Calculated properties

r²SCAN predicts that the ReSi (1 1 1) surface [P2₁3, no. 198] has a surface formation energy of 2.4 J m⁻².